gas-phase reaction SiBr2Cl2 → SiBr2Cl + Cl
functional: r2SCAN-D4//PBE0-D3(BJ)
remark: not checked against measurements
ΔH_rxn at 298 K: 429.4 kJ mol⁻¹

gas-phase reaction Sc(OMe)3 → ScH(OMe)2 + HCHO
functional: ωB97M(2)//PBE0-D3(BJ)
remark: not checked against measurements
heat of reaction at 298 K (ΔH, negative if exothermic): 265.1 kJ mol⁻¹

the gas-phase reaction GaCl2(NHEt) → GaHCl2 + HN=CHMe
functional: CCSD(T)//PBE0-D3(BJ)
remark: not checked against measurements
heat of reaction at 298 K (ΔH, negative if exothermic): 127.6 kJ mol⁻¹

gas-phase reaction SiHMe(OEt)2 → SiH2Me(OEt) + MeCHO
functional: CCSD(T)//PBE0-D3(BJ)
remark: not checked against measurements
heat of reaction at 298 K (ΔH, negative if exothermic): 179.5 kJ mol⁻¹

gas-phase reaction RhCl(CO)2 + H2 → RhH(CO)2 + HCl
functional: r2SCAN-D4//PBE0-D3(BJ)
remark: not checked against measurements
heat of reaction at 298 K (ΔH, negative if exothermic): 90.3 kJ mol⁻¹

the gas-phase reaction RuO4 + cyclo[NHSiH2NHSiH2] → RuO3(cyclo[NSiH2NHSiH2])(OH), second reactant: a molecular model of a silazane ring of two Si; surface modeled: silicon nitride
functional: PBE0-D3(BJ)//ωB97X-D3(BJ)
remark: not checked against measurements; a structure keeps a stray imaginary mode; a species has a lower, rearranged form
heat of reaction ΔH at 298 K: 92.0 kJ mol⁻¹

the gas-phase reaction Al(dmap)I2 → Al(CH3N(CH2)CH2CH(CH3)O)I + HI, dmap: 1-dimethylamino-2-propoxide
functional: PBE0-D3(BJ)
remark: not checked against measurements
ΔH_rxn at 298 K: 281.1 kJ mol⁻¹
entropy change of the reaction at 298 K and 1 bar: 150 J/(mol K)

gas-phase reaction cyclo[CH2CH2CH2CH2CHCH] → cyclo[CCHCH2CH2CH2CH] + H2
functional: ωB97M-V//PBE0-D3(BJ)
remark: not checked against measurements
ΔH_rxn at 298 K: 298.0 kJ mol⁻¹

gas-phase reaction Al(CH3)2Br → Al(CH3)2 + Br
functional: optB88-vdW//PBE0-D3(BJ)
remark: not checked against measurements
ΔH_rxn at 298 K: 424.6 kJ mol⁻¹

gas-phase reaction SiI(CH3)3 → Si(CH2)(CH3)2 + HI
functional: RPBE//PBE0-D3(BJ)
remark: not checked against measurements
ΔH_rxn at 298 K: 271.5 kJ mol⁻¹

the gas-phase reaction Mo(CH2CHCH2)4 → MoH(CH2CHCH2)3 + CH2CCH2
functional: r2SCAN+rVV10//PBE0-D3(BJ)
remark: not checked against measurements
ΔH_rxn at 298 K: 200.0 kJ mol⁻¹

gas-phase oxidative addition Ru(PhEt) + H2 → RuH2(PhEt), PhEt: ethylbenzene
functional: PW6B95-D3(BJ)//ωB97X-D3(BJ) (ωB97X-V for some structures)
remark: the same calculation in ωB97M-V missed its lab check on transition metals' reaction enthalpies
heat of reaction ΔH at 298 K: -126.6 kJ mol⁻¹

the gas-phase reaction SiMe3Cl + NH3 → SiMe2Cl(NH2) + CH4
functional: r2SCAN-D4//PBE0-D3(BJ)
heat of reaction at 298 K (ΔH, negative if exothermic): -64.1 kJ mol⁻¹

gas-phase ligand exchange Si(CH3)3(N(CH3)2) + SiH2Cl2 → SiCl(CH3)3 + SiH2ClN(CH3)2
functional: ωB97M-V//ωB97X-D3(BJ)
remark: not checked against measurements
heat of reaction ΔH at 298 K: -35.4 kJ mol⁻¹
ΔG_rxn (100 °C, 1 bar): -34.3 kJ mol⁻¹
ΔG_rxn (200 °C, 1 bar): -34.0 kJ mol⁻¹
ΔG_rxn (300 °C, 1 bar): -33.8 kJ mol⁻¹
ΔG_rxn (400 °C, 1 bar): -33.5 kJ mol⁻¹

the gas-phase reaction BiPh3 + HF → BiPh2F + C6H6
functional: PBE0-D3(BJ)
remark: not checked against measurements
heat of reaction at 298 K (ΔH, negative if exothermic): -58.3 kJ mol⁻¹
ΔrS(298 K, 1 bar): 31 J/(mol K)

the gas-phase reaction RhCl(cod) + NH3 → Rh(NH2)(cod) + HCl, cod: 1,5-cyclooctadiene
functional: PBE0-D3(BJ)
remark: not checked against measurements
heat of reaction at 298 K (ΔH, negative if exothermic): 130.2 kJ mol⁻¹
ΔrS(298 K, 1 bar): -3 J/(mol K)

gas-phase reaction AlMe2(iBu) → AlHMe2 + Me2C=CH2
functional: ωB97M-V//PBE0-D3(BJ)
remark: not checked against measurements
heat of reaction at 298 K (ΔH, negative if exothermic): 104.4 kJ mol⁻¹
ΔG (298 K, 1 bar): 57 kJ mol⁻¹
ΔG (500 K, 1 bar): 23 kJ mol⁻¹
ΔG (700 K, 1 bar): -11 kJ mol⁻¹

gas-phase reaction CH3CH2OH + Si(O)(OSiH3)3 → CH3CHOH + Si(OH)(OSiH3)3, second reactant: a molecular model of a non-bridging oxygen, which is an Si-O radical; surface modeled: silica
functional: PW6B95-D3(BJ)//ωB97X-D3(BJ)
remark: not checked against measurements
heat of reaction ΔH at 298 K: -114.1 kJ mol⁻¹

gas-phase reaction Ir(EtCp)(chd) → Ir(EtCp) + chd, chd: 1,3-cyclohexadiene
functional: ωB97M(2)//PBE0-D3(BJ)
remark: not checked against measurements
ΔH_rxn at 298 K: 496.9 kJ mol⁻¹

the gas-phase reaction AlCl2(NiPr2) → AlHCl2 + iPrN=CMe2
functional: ωB97M-V//PBE0-D3(BJ)
remark: not checked against measurements
heat of reaction at 298 K (ΔH, negative if exothermic): 155.2 kJ mol⁻¹
ΔG (298 K, 1 bar): 97 kJ mol⁻¹
ΔG (500 K, 1 bar): 57 kJ mol⁻¹
ΔG (700 K, 1 bar): 16 kJ mol⁻¹

gas-phase reaction SiH3(NsBu2) + HF → SiH3F + HNsBu2
functional: ωB97M-V//PBE0-D3(BJ)
remark: not checked against measurements
heat of reaction at 298 K (ΔH, negative if exothermic): -84.1 kJ mol⁻¹
ΔG (298 K, 1 bar): -91 kJ mol⁻¹
ΔG (500 K, 1 bar): -96 kJ mol⁻¹
ΔG (700 K, 1 bar): -100 kJ mol⁻¹

gas-phase reaction HfCl4 + Si(NH2)3 → HfCl3 + SiCl(NH2)3, second reactant: a molecular model of a K centre, which is a threefold Si with an unpaired electron; surface modeled: silicon nitride
functional: PW6B95-D3(BJ)//ωB97X-D3(BJ)
remark: not checked against measurements; the pair has a much lower bound form, so the molecule may stay on the site instead; strong spin-orbit coupling is left out
heat of reaction ΔH at 298 K: 3.8 kJ mol⁻¹

protonolysis reaction SiH(CH3)3(g) + HCl(g) → SiCl(CH3)3(g) + H2(g)
functional: CCSD(T)//ωB97X-D3(BJ)
heat of reaction ΔH at 298 K: -100.2 kJ mol⁻¹

exchange reaction TiCl4(g) + Al(CH3)3(g) → Ti(CH3)Cl3(g) + Al(CH3)2Cl(g)
functional: r2SCAN-D4//ωB97X-D3(BJ)
remark: not checked against measurements
heat of reaction ΔH at 298 K: -10.9 kJ mol⁻¹